Task: estimate the DFT (r2SCAN) result for the complex formed by a C-on-O substitution and an Y-on-Hf substitution in monoclinic hafnium dioxide (space group P2_1/c, #14) (charge +3, on the O site with 3 Hf at 2.04 to 2.14 Å, atom: O with 1 C at 1.29 Å, 1 Hf at 2.16 Å and 1 Y at 2.35 Å, 1.3 Å from the defect).
Answer: net Bader charge on O in the ground state -1.27 e and change in O Bader charge relative to the perfect crystal 0.02 e